Crystal & Case & Method & Remark & Core-level N 1s binding-energy shift (relative to N bonded to 2 C and Si in gaseous SiMe3(NEt2)) [eV] \\
\hline
amorphous SiO2 with 4.1 OH per nm² & N atom (in C6H16NSi; bonded to 2 C and Si; accepting an H bond from O) of the adsorbed product of the step O-H* + SiMe3(NEt2) → O-SiMe2(NEt2)* + CH4, coverage 0.69 per nm² & HSE06 ΔSCF on r²SCAN+rVV10 geometries & not checked against measurements; one small patch, and a learned potential made the glass; the surface is metastable, as it has a lower form; the product may have lower forms & 0.71 \\